Calculated properties

According to r²SCAN+rVV10, the band of the bend of OH bonded to Hf and two Zr (the lower in wavenumber of 2 such; one mode per cell) at the reacting site after the step O-HfCl3* + H2O → O-HfCl2(OH)* + HCl (earlier: HfCl4 binds at O-H and loses Cl as HCl) on hydroxylated m-ZrO₂(1̄11) with 4.5 bridging OH/nm² (cell covering 1.3 square nanometres) (remark: the product may have lower forms) has a share of the named motion in the band of 79 %. According to B3LYP-D4/C-PCM, the first intermediate in the aqueous cleavage of the Ge-N bond of GeF3-NHGe(OH)3 (a cluster model of the oxidised surface of a nitride of Ge) by H3PO4 (3 further explicit waters, etchant at 1 mol/L, associative path; at this point: adduct) has a Ge-N distance (bond to the leaving group) of 1.804 Å, a Ge-O distance (new bond) of 1.942 Å and an angle between the new bond and the bond to the leaving group of 88 degrees. At the TASK on r²SCAN geometries level, GaAlAs2 (P-4m2) with Be on 3.12% of the Al sites (3.4×10²⁰ cm⁻³) (ordered alloy, periodic array of neutral dopants, at the undoped r2SCAN lattice, no spin-orbit coupling) (remark: not checked against measurements) shows a Fermi level below the valence band edge of 0.126 eV and a Fermi level below the conduction band edge of 2.093 eV. At the RPBE//rev-vdW-DF2 level, the loss of one H atom from adsorbed HCOOH to the Mo(110) surface, leaving HCOO* and H*, at a (CH₃)₃CN precoverage of 1.7 per nm² (1.75 nm² of surface per periodic cell) (remark: any barrier to entering the layer is left out; further bonds break past the saddle) shows an energy of the transition state relative to the gas-phase reactant of -0.17 eV.